Within HSE06+BSE, monoclinic Na$_2$ZrO$_3$ [C2/c] is found to have an E$_B$ of the lowest-lying direct exciton of 0.996 eV, an energy of the lowest optically active exciton of 4.354 eV and a BSE refractive index at 589 nm of 1.815. In the lab, it shows a refractive index of 1.72 (at 589 nm, least principal value).